compound; system; method; remark; result
trimethylsilylated α-cristobalite SiO2(101) with 2.4 OSiMe3 and 2.4 OH per nm²; etch step (*O)Si(CH3)3 + HF(g) + H2O(g) → (*O)SiF(CH3)2 + CH4(g) + H2O(g) (HF replacing CH3, with H2O as the proton's relay), 1.63 nm² supercell; ωB97M-V//r2SCAN+rVV10 with a CCSD(T) cluster correction; "r2SCAN+rVV10 missed its lab check on barriers; a higher saddle may lie on the way"; "intrinsic barrier from the adsorbed state 2.68 eV; saddle-point energy relative to the separated reactants 1.38 eV; backward barrier from the adsorbed product state 3.72 eV"
amorphous In-Ga-Zn oxide (In:Ga:Zn = 3:2:1); "O atom (bonded to 2 In, 1 Ga and 1 Zn; to 1 In, 1 Ga and 1 Zn without the defect; 2.61 Å from the defect) at interstitial H (charge +1; as a hydroxyl; nearest metals Zn at 2.4 Å, In at 2.5 Å, Zn at 2.5 Å, Ga at 2.6 Å and Zn at 2.7 Å)"; HSE06 on r2SCAN geometries; "such values missed their lab check; a learned potential made the glass"; ¹⁷O quadrupolar coupling constant C_Q -4.42 MHz
antiferrodistortive strontium titanate; point defect Cr(Ti), charge +1, spin 1/2, about C1 symmetry, nucleus: Sr with 12 O at 2.65 to 2.95 Å, 3.31 Å from the atom with the most spin; HSE06; some of the distortion may be the host's own; "nuclear quadrupole coupling constant of ⁸⁷Sr 7.40 MHz; quadrupolar asymmetry parameter ηQ 0.80; spin density integrated over the atom's Voronoi cell 0.001 electrons; Nd↑ − Nd↓ in the atom's PAW sphere 0.001 electrons"
one Zr atom on free-standing monolayer InSe with one Se vacancy in the upper face; where it lands from above; r2SCAN+rVV10; this method missed its lab check; signed height from the midplane of the layer, positive above 3.21 Å
a-InGaO (In:Ga = 1:5); "O atom (bonded to 3 Ga; 2.55 Å from the defect) at an O vacancy holding one H (charge +1; as H on metal; the missing O was bonded to 1 In and 2 Ga; nearest metals Ga at 1.7 Å, In at 2.2 Å, Ga at 2.8 Å, Ga at 3.0 Å and Ga at 3.3 Å)"; r2SCAN; "such values missed their lab check; a learned potential made the glass; includes a lasting rearrangement of the glass"; "¹⁷O quadrupolar coupling constant C_Q 4.63 MHz; ηQ 0.54"
potassium interstitial near the heterointerface of an amorphous SiO2 film on amorphous InGaZnO4; 2.0 Å into the amorphous SiO2 from interface 2, bonded to 6 O at charge +1; TASK; "one site in one model; shallow levels aren't counted"; stable charge state across the a-InGaZnO4 band gap 1 e
near-interface N_O plus H in an a-HfO2/a-In3GaZn2O8 stack; 0.5 angstroms inside the In3GaZn2O8 (amorphous) from interface 1; HSE06; "one site in one model; the glass itself may hold the carrier; the passivant doesn't stay bonded at the defect; includes a wider rearrangement of the stack; this method missed its lab check"; defect level (+6/0) above EV of a-In3GaZn2O8 1.32 eV
Zr at the Σ13 (431)[-111] symmetric tilt grain boundary in bcc Mo; one solute atom per 1.01 nm²; r2SCAN; this method missed its lab check; segregation energy at the most stable site, relative to a substitutional site in bulk Mo (negative = favorable segregation) -0.92 eV
Sb solute atom at the Σ3 (111) symmetric tilt grain boundary about [1-10] in fcc Cu; replacing Cu at the grain-boundary plane, solute density 1/0.66 nm⁻²; r2SCAN; this method missed its lab check; segregation energy ΔE_seg from a bulk Cu substitutional site (negative if bound) 0.00 eV
Si(100)-(2×1), with one NH2 and one H on each dimer, and every NH2 on the same side of the row; "band of the Hf-N stretch of N bonded to two C and Hf (mixed with the motion of the slab's own bonds; the lower in wavenumber of 2 such; one mode per cell) at the reacting site after the step N-H* + Hf(NEtMe)4 → N-Hf(NEtMe)3* + HNEtMe, 1.2 nm² cell"; r2SCAN+rVV10; "the product may have lower forms; less sure, as it couples to atoms that were held"; harmonic frequency 317 1/cm
HfSiO4 with an amorphous structure; reaction Si-O + CH3OH → Si-OCH3 + H-O of one molecule with one Si-O bond, single site picked for low TS energy, d(Si–O) = 1.62 Å, attacked Si coordination 4 O, leaving O coordination 1 Si + 2 Hf, angles to the bond at that O = 93°, 171°; transition-state theory on r2SCAN+rVV10; "not checked against measurements; a learned potential made the glass; other bonds change too; the search is unsure in glasses with a metal; the highest of 2 saddles; the attacked bond doesn't fully break; a higher saddle may lie on the way; no tunnelling or back reaction"; "log10 per-bond rate (s⁻¹, equilibrated with 1 bar of gas, 400 °C) -1.3; log10 per-bond rate (s⁻¹, equilibrated with 1 bar of gas, 900 °C) 0.8"
excess Fe atom in non-crystalline HfO2; Fermi energy at midgap; r2SCAN+rVV10 on r2SCAN geometries; "not checked against measurements; a learned potential made the glass"; energetically favored charge state 2 e